Crystal, Symmetry, Theory, Result, observed
C15 HfW2, Fd-3m, DFT-r2SCAN, ρ 16.61 g cm⁻³; E_compound − E_competing phases -166 meV per atom; cohesive energy 7.60 eV/atom; DOS(EF) 0.36 per eV per atom, density = 17.03 g/cm³ (Cu2Mg type)
Lu2SiO4S, "P4/nmm, no. 129", DFT-PBE, ρ 6.61 g cm⁻³; E_compound − E_competing phases 118 meV per atom; cohesive energy 6.43 eV/atom, -
Sr5Co2Fe2O11, "C2/m, no. 12", r²SCAN+U, ρ 5.24 g cm⁻³; E_compound − E_competing phases 32 meV per atom, -
RbNiF4, "P4/mmm, no. 123", r²SCAN+U, ρ 4.17 g cm⁻³, -
Li2PtBi, "F-43m, no. 216", DFT-r2SCAN, ρ 10.05 g cm⁻³; E_compound − E_competing phases 1 meV per atom; DOS(EF) 0.30 per eV per atom, -
Cs4CdSb2, "R-3m, no. 166", DFT-PBE, ρ 3.67 g cm⁻³; E_compound − E_competing phases -69 meV per atom; cohesive energy 1.74 eV/atom, -
CsTaN2Br6, "I-4m2, no. 119", r²SCAN+rVV10, ρ 4.49 g cm⁻³; E_compound − E_competing phases 12 meV per atom; cohesive energy 3.85 eV/atom, -
LaRhGe, "Pnma, no. 62", DFT-r2SCAN, ρ 8.41 g cm⁻³; cohesive energy 5.36 eV/atom; DOS(EF) 0.518 per eV per atom, -
Ba2Eu2Bi2O, I4/mmm, r²SCAN+rVV10, ρ 7.38 g cm⁻³; E_compound − E_competing phases -59 meV per atom; cohesive energy 4.24 eV/atom; DOS(EF) 0.07 per eV per atom, -
ScTi3N5, "Cm, no. 8", r²SCAN+rVV10, ρ 4.41 g cm⁻³; cohesive energy 6.59 eV/atom, -
LaBiSb4, "P21/m, no. 11", DFT-r2SCAN, ρ 7.10 g cm⁻³; E_compound − E_competing phases 28 meV per atom; cohesive energy 3.23 eV/atom; DOS(EF) 0.22 per eV per atom, -
CsMoBr3, "P-6m2, no. 187", r²SCAN+rVV10, ρ 5.11 g cm⁻³; E_compound − E_competing phases 234 meV per atom; cohesive energy 3.32 eV/atom, -